Calculations on a nickel substitutional (NiSi) in diamond cubic elemental silicon (Fd3̄m) (charge -1, spin 1/2, about Cs symmetry, nucleus: Si with 4 Si at 2.35 to 2.36 Å, 3.85 Å from the atom with the most spin, mean of 2 alike) with HSE06 (remark: not the lowest state that a search found; the ground state is unsure; the isotropic part lacks core polarization) yield an isotropic HFCC of ²⁹Si of -26.4 MHz and a ²⁹Si anisotropic HFCC A_aniso (A∥ = A_iso + 2A_aniso) of -3.43 MHz. With HSE06, we obtain for Y on Si's site in beta-Si3N4 (P63/m) (charge +1, spin 1, about Cs symmetry, nucleus: Si with 4 N at 1.70 to 1.78 Å, 1.78 Å from the atom with the most spin) (remark: the isotropic part lacks core polarization) an isotropic HFCC of ²⁹Si of 21.2 MHz and a ²⁹Si anisotropic HFCC A_aniso (A∥ = A_iso + 2A_aniso) of -0.76 MHz. Calculations on the carbon-vacancy pair (CSi–VSi) in 4H-carborundum (4H polytype, charge -2, spin 1, on the hexagonal site of Si and the quasi-cubic site of Si, about C1 symmetry, nucleus: Si with 4 C at 1.83 to 1.93 Å, 3.53 Å from the atom with the most spin) with PBEsol on HSE06 geometries (remark: the isotropic part lacks core polarization) yield an isotropic HFCC of ²⁹Si of 10.7 MHz and a ²⁹Si anisotropic HFCC A_aniso (A∥ = A_iso + 2A_aniso) of 0.14 MHz. Calculations on a vacancy of Ge next to a vacancy of Si in zinc-blende SiGe (F-43m) (an ordered alloy, charge -2, spin 1, about Cs symmetry, nucleus: Si with 3 Ge at 2.47 to 2.62 Å and 2 Si at 2.77 to 2.79 Å, 4.33 Å from the atom with the most spin) with PBEsol on HSE06 geometries (remark: not a gapped ground state in this method; rough, as it's sensitive to the k-mesh; the isotropic part lacks core polarization) yield an isotropic HFCC of ²⁹Si of -80.8 MHz and a ²⁹Si anisotropic HFCC A_aniso (A∥ = A_iso + 2A_aniso) of -0.37 MHz.